Simulation summary

crystal; symmetry; case; functional; remark; γ_surf [J m⁻²]
EuMoO4; I41/a; (001) surface, 5.8 Å film; PET-OMat-S (machine-learned potential); -; 0.35
HgZn4S3Se2; Imm2; (100) surface, 7.9 Å film; DFT-PBEsol; -; 0.40
(111)-oriented cubic YSn3 surface; -; 10.7 Å thin film; CHGNet 0.3.0 (machine-learned potential); -; 0.33
(100)-oriented La4SnSe3 surface; I4/mmm, No. 139; 6.1 Å thin film; DFT-PBEsol; -; 0.62
(010)-oriented TaCo surface; Cmcm, No. 63; 4.1 Å thin film; DFT-HSE06; doubtful: it includes the strain energy of another functional's geometry; 3.10
(110)-oriented Y2IrIn surface; P4/mmm, No. 123; 4.9 Å thin film; DFT-r2SCAN; -; 1.00
(10-10)-oriented Ni3Au2CuSn6 surface; P-31m, No. 162; 12.2 Å thin film; r2SCAN+rVV10; -; 1.30
(100)-oriented LaNiCuSi2 surface; P4/nmm, No. 129; 6.1 Å thin film; DFT-PBEsol; -; 1.63